Task: estimate the PBEsol on rescaled r2SCAN geometries result for a free-standing 1.21 nm thick (110) film of Rh (Fm-3m) (9 atomic layers, with 9.8 N atoms/nm² adsorbed in an ordered layer on the top face) (remark: not checked against measurements).
Answer: surface binding energy per adsorbed N atom with respect to ½ N2 (negative if favourable, not ZPE-corrected) -0.29 eV